First-principles data

Formula  Space group  Theory  Volume [Å³ per atom]
Cd1 Mn5 Se1  P4/mmm  GGA-PBEsol  14.2
Bi2 S1 Sb2 Te5  C2/m  MACE-MPA-0+D3(BJ) (machine-learned potential)  31.6